Calculations on the N_{O}–Ge_{Si} center in low quartz (silica) (most stable configuration of each charge state) with DD-r2SCAN (remark: the supercell may bias an open shell's anisotropy; not checked against measurements) yield a linear strain dependence of the formation energy under in-plane biaxial tension on (001), defect charge +1, Fermi level pinned at the valence band edge of -7 meV/%, a lowest slope of formation energy vs. tensile strain among defect orientations, uniaxial stress along [100], charge +1, Fermi level at the valence band maximum of -22 meV/% and a max. dE_f/dε over orientations (uniaxial stress ∥ [100], tensile ε > 0, q = +1, EF = E_VBM) of 8 meV/%.
With HSE06 hybrid DFT, we obtain for the N_{O}–N_{O} center in ferroelectric orthorhombic hafnium oxide (most stable configuration of each charge state) (remark: the supercell may bias an open shell's anisotropy; not checked against measurements) a linear strain dependence of the formation energy under in-plane biaxial tension on (001), defect charge +1, Fermi level pinned at the valence band edge of -63 meV/% and a strain derivative of the defect formation energy under uniaxial tension along [100], charge state +1, Fermi level at the VBM of 19 meV/%.